Calculated properties

| Compound | Space group | Theory | Result |
|---|---|---|---|
| RbBeCmF6 | P21/m, #11 | r²SCAN shifted to the HSE06 gap | refractive index at long wavelengths 1.47; electronic permittivity 2.18; refractive index at 589 nm 1.48; birefringence at long wavelengths 0.010; birefringence at 589 nm 0.010; Abbe number 110 |
| LuFe2O4 | C2/m, #12 | r²SCAN+U | elastic constant (C11) 251 GPa; elastic constant (C12) 133 GPa; elastic constant (C13) 133 GPa; elastic constant (C22) 257 GPa; elastic constant (C23) 126 GPa; elastic constant (C33) 223 GPa |
| NaTl2F3 | Immm | r²SCAN+rVV10 | electron mass (along a) 0.15 m_e; electron mass (along b) 0.56 m_e; electron mass (along c) 2.2 m_e |
| NpO2(IO3)2 | P21/c | r²SCAN+rVV10 | nearest neighbours (Np–O) 1.76 Å; nearest neighbours (I–O) 1.80 Å |
| NaPu2F8 | P-1 | HSE06 | calculated band gap 0.3 eV |
| EuSiF6 | R-3m | r2SCAN | magnetisation 0.87 T |
| Ca2Au2Bi | Cmmm, #65 | r²SCAN+rVV10 | colour CIELAB (L*) 73; colour CIELAB (a*) 9; colour CIELAB (b*) -1; colour CIELAB (C*) 9 |
| Ti2Ir5Si | Pbam, #55 | r2SCAN | volume 14 Å³/atom |
| Ti2Co4GaAl | P4/mmm, #123 | r2SCAN | nearest neighbours (Co–Al) 2.51 Å; nearest neighbours (Ti–Co) 2.51 Å; nearest neighbours (Co–Ga) 2.52 Å |
| C8H8O14P2Sn4 | P21/c, #14 | r²SCAN+rVV10 shifted to the HSE06 gap | refractive index at 589 nm (at 24° from a) 1.82; refractive index at 589 nm (along b) 1.85; refractive index at 589 nm (at 27° from c) 1.86 |
| RbNpV2O8 | C2/m, #12 | r²SCAN shifted to the HSE06 gap | onset of direct absorption at 1 per μm 3.17 eV; calculated onset above band gap 0.35 eV; onset of direct absorption at 10 per μm 3.51 eV; direct absorption at 589 nm 0.00 per μm; efficiency of an ideal solar cell 0.5 μm thick by direct absorption 3.5 % |
| Ba2SiTe2Se2 | P21/m | r²SCAN+rVV10 | mean electron mass 0.74 m_e |
| NaPbYCl6 | P-31c, #163 | r²SCAN+rVV10 | hole mass (in the ab plane) 0.83 m_e; hole mass (along c) 0.85 m_e |
| Na3Ce2PuTe6 | C2/m, #12 | r²SCAN+rVV10 | mean electron mass 14.00 m_e |
| AgZn8 | C2/m | r2SCAN | interband ε2 (0.5 eV) 80; interband ε2 (0.75 eV) 30; interband ε2 (1 eV) 33; interband ε2 (1.25 eV) 48; interband ε2 (1.5 eV) 50; interband ε2 (2 eV) 39 |
| YbAs | Fm-3m, #225 | r2SCAN | interband ε2 (3 eV) 4.6; interband ε2 (5 eV) 6.7 |